With LDA, we obtain for NaTiSSe in Pmm2 a net magnetization of 0.2 μ_B/atom. With vdW-DF-C09, we obtain for Zn4GeSi3N8 in P-4 (remark: doubtful: it includes the strain energy of another functional's geometry) a formation energy of -0.9 eV/atom. Calculations on orthorhombic EuCo8P5 in Pmmn, orthorhombic with PBE+U yield a V/N of 12 Å³ per atom. With GGA-PBEsol, we obtain for CrNb$_4$CN$_4$ in R3m a density of electronic states g(E) within roughly 0.2 eV on either side of the Fermi level of 0.417 states/eV per atom, a spin polarisation of the electronic states near the Fermi level of -6.08 % and a maximum spin magnetic moment on a single atom of 2.678 Bohr magnetons. Calculations on Se in P3$_1$21 (+1% strain applied along the [0001] axis) with HSE06@PBE yield a calculated electronic band gap of 0.9 eV. Measurements on unstrained Se (P3121) find a band gap of 1.8 eV (298 K). With SevenNet-0 (machine-learned potential), we obtain for LiBiSn2O6 in R3 a V/N of 13 Å³ per atom. With PET-OMat-S (machine-learned potential), we obtain for PbBiCa$_6$N$_2$ in Fm-3m a min. optical phonon freq. at Γ (imag. as negative) of 67.71 cm^-1. With optB88-vdW, we obtain for Rh$_2$Ir in P-3m1 (-1.6% (0001) biaxial strain) a calculated electronic band gap of 0.0 eV.